Calculated properties

| Formula | Case | Method | Remark | Result |
|---|---|---|---|---|
| amorphous gallium zinc oxide with an atomic Ga:Zn ratio of 2:1 | Zn atom (bonded to 3 O and 2 H; to 4 O without the defect; 1.73 Å from the defect) at an O vacancy holding two H (charge 0; as two H on metals; the missing O was bonded to 2 Ga and 1 Zn; nearest metals Ga at 1.7 Å, Zn at 1.8 Å, Ga at 2.1 Å, Ga at 3.0 Å and Ga at 3.3 Å) | DFT-r2SCAN | such values missed their lab check; a learned potential made the glass | quadrupole coupling C_Q of ⁶⁷Zn 20.0 MHz; field-gradient asymmetry η 0.71 |
| amorphous indium zinc oxide with an atomic In:Zn ratio of 1:2 | Zn atom (bonded to 4 O; 2.56 Å from the defect) at an O vacancy holding one H (charge -1; as H on metal; the missing O was bonded to 2 In and 2 Zn; nearest metals In at 1.9 Å, Zn at 2.1 Å, Zn at 2.1 Å, In at 2.2 Å and Zn at 3.5 Å) | HSE06 on r2SCAN geometries | such values missed their lab check; a learned potential made the glass; it may ionize in a larger cell; metals trap two of the electrons, and in HSE06 such forms are almost never as stable as charge +1 | quadrupole coupling C_Q of ⁶⁷Zn -18.5 MHz |
| amorphous In-Ga-Zn-O (In:Ga:Zn = 1:4:1) | Zn atom (bonded to 4 O; 3.97 Å from the defect) at an O vacancy holding one H (charge +1; as H on metal; the missing O was bonded to 2 Ga and 1 Zn; nearest metals Zn at 1.6 Å, Ga at 1.7 Å, Ga at 3.1 Å, Ga at 3.1 Å and Ga at 3.3 Å) | DFT-r2SCAN | such values missed their lab check; a learned potential made the glass | quadrupole coupling C_Q of ⁶⁷Zn 22.6 MHz; field-gradient asymmetry η 0.39 |
| amorphous gallium zinc oxide with an atomic Ga:Zn ratio of 1:5 | Zn atom (bonded to 4 O at 1.88 to 2.04 Å), defect-free, melt-quenched sample 4 | r2SCAN with semicore states | such values missed their lab check; a learned potential made the glass | quadrupole coupling C_Q of ⁶⁷Zn 24.8 MHz |
| amorphous In-Ga-Zn oxide (In:Ga:Zn = 1:3:6) | Zn atom (bonded to 3 O at 1.84 to 1.90 Å), defect-free, quenched sample 7 | LAK on r2SCAN geometries | such values missed their lab check; a learned potential made the glass | quadrupole coupling C_Q of ⁶⁷Zn 60.9 MHz |
| amorphous In-Ga-Zn oxide (In:Ga:Zn = 2:1:3) | Zn atom (bonded to 4 O and 1 H; to 4 O without the defect; 1.86 Å from the defect) at an O vacancy holding one H (charge -1; as H on metal; the missing O was bonded to 2 In and 2 Zn; nearest metals In at 1.4 Å, In at 2.3 Å, Zn at 2.4 Å, Zn at 3.1 Å and Zn at 3.1 Å) | HSE06 on r2SCAN geometries | such values missed their lab check; a learned potential made the glass; it may ionize in a larger cell; metals trap two of the electrons, and in HSE06 such forms are almost never as stable as charge +1 | quadrupole coupling C_Q of ⁶⁷Zn -18.9 MHz |
| amorphous In-Ga-Zn-O (In:Ga:Zn = 1:1:2) | Zn atom (bonded to 4 O; 3.97 Å from the defect) at interstitial H (charge +1; as a hydroxyl; nearest metals Ga at 2.5 Å, Zn at 2.6 Å, Ga at 2.7 Å, In at 2.7 Å and In at 2.8 Å) | HSE06 on r2SCAN geometries | such values missed their lab check; a learned potential made the glass; includes a lasting rearrangement of the glass | quadrupole coupling C_Q of ⁶⁷Zn 20.2 MHz |
| amorphous In-Ga-Zn-O (In:Ga:Zn = 1:2:1) | Zn atom (bonded to 4 O; 2.53 Å from the defect) at interstitial H (charge -1; as a hydroxyl; nearest metals Zn at 2.5 Å, Zn at 2.5 Å, Ga at 2.6 Å, Ga at 2.6 Å and Ga at 2.9 Å) | DFT-r2SCAN | such values missed their lab check; a learned potential made the glass; metals trap two of the electrons, and in HSE06 such forms are almost never as stable as charge +1; includes a lasting rearrangement of the glass; the sign means little, as η is near 1 | quadrupole coupling C_Q of ⁶⁷Zn 19.8 MHz; field-gradient asymmetry η 0.98 |
| amorphous indium zinc oxide with an atomic In:Zn ratio of 1:3 | Zn atom (bonded to 4 O at 1.90 to 2.05 Å) (the higher in coupling of 2 such), defect-free, melt-quenched sample 6 | r2SCAN with semicore states | such values missed their lab check; a learned potential made the glass | quadrupole coupling C_Q of ⁶⁷Zn 21.9 MHz |
| amorphous gallium zinc oxide with an atomic Ga:Zn ratio of 1:1 | Zn atom (neighbours O at 1.91, 1.94 and 2.03 Å; H at 1.64 Å; nearest metal Zn at 2.99 Å; 1.64 Å from the defect) at an O vacancy with one H 4.0 Å away (charge -1; as H on metal; the missing O was bonded to 2 Ga and 2 Zn; the metals nearest to the vacant site are Ga at 1.3 Å, Zn at 1.8 Å, Zn at 2.1 Å, Zn at 3.2 Å and Zn at 3.4 Å) | HSE06 on r2SCAN geometries | such values missed their lab check; a learned potential made the glass; metals trap two of the electrons | quadrupole coupling C_Q of ⁶⁷Zn 16.9 MHz; field-gradient asymmetry η 0.83 |
| amorphous indium zinc oxide with an atomic In:Zn ratio of 1:1 | Zn atom (bonded to 4 O; 3.11 Å from the defect) at an O vacancy holding one H (charge -1; as H on metal; the missing O was bonded to 1 In and 2 Zn; nearest metals Zn at 1.7 Å, In at 1.9 Å, Zn at 2.0 Å, Zn at 3.1 Å and Zn at 3.4 Å) | HSE06 on r2SCAN geometries | such values missed their lab check; a learned potential made the glass; it may ionize in a larger cell; metals trap two of the electrons, and in HSE06 such forms are almost never as stable as charge +1 | quadrupole coupling C_Q of ⁶⁷Zn 20.2 MHz |
| amorphous indium zinc oxide with an atomic In:Zn ratio of 1:5 | Zn atom (bonded to 4 O at 1.96 to 2.03 Å), defect-free, melt-quenched sample 5 | r2SCAN with semicore states | such values missed their lab check; a learned potential made the glass; the sign means little, as η is near 1 | quadrupole coupling C_Q of ⁶⁷Zn -7.5 MHz |